ZrBa6O8 in #225 | r²SCAN | distance between the nearest zirconium and oxygen atoms 2.16 Å | distance between the nearest barium and oxygen atoms 2.69 Å
rock-salt YN in Fm-3m, Ca on Y's site | HSE | E(0/1-) - E_VBM 0.00 eV | E_CBM - E(0/1-) 1.10 eV